First-principles data

[LDA] MgZn7SSe7 in P3m1, #156: electron effective mass m* = 0.10 m_0
[HSE06+D3(BJ)] MgThBr6 in C2/m, #12: electron effective mass m* = 0.86 m_0
[TASK] Zn3WN4 in I-42m (remark: doubtful): electron effective mass m* = 0.69 m_0
[HISS] Cu2ZnSiSTe3 in Cm, #8: electron effective mass m* = 0.26 m_0
[r²SCAN] NaGaS2 in I-42d, #122: electron effective mass m* = 0.31 m_0
[TASK] Na2TiTeO6 in R-3: electron effective mass m* = 0.54 m_0
[r2SCAN+D3(BJ)] Sr2GeI6 in R-3m, #166: electron effective mass m* = 0.40 m_0
[r²SCAN] Cs4SiGeS6 in Cm, #8 (remark: doubtful): electron effective mass m* = 2.00 m_0
[PBEsol+U] AgZnVS3O in P1, #1: electron effective mass m* = 0.73 m_0
[HSE] AlAsO4 in P2/c, #13: electron effective mass m* = 0.38 m_0
[HSE] Mg6NPSb2 in Fm-3m, #225: electron effective mass m* = 0.19 m_0
[LDA] Rh4S3OCl4 in P3m1, #156: electron effective mass m* = 1.21 m_0